r²SCAN molecular dynamics gives the recoil ejection of Ge(SH) from the surface of Ge(100)-(2×1), with one SH and one H on each dimer, and every SH on the same side of the row (COM kick to Ge(SH) along the outward normal, E_recoil = 6.926 eV, 3 Ge-Ge bonds to slab, group's Ge at depth 2.38 Å from topmost atom, A_cell = 1.28 nm², T = 0 K, one run) a z(173.52 fs) − z(0) for Ge(SH) of 3.52 Å and a z(219.72 fs) − z(0) for Ge(SH) of 4.01 Å.